DFT results

- AuSn2 (space group No. 166): DFT-LDA (remark: without LO-TO splitting) top zone-centre optical mode 122 cm-1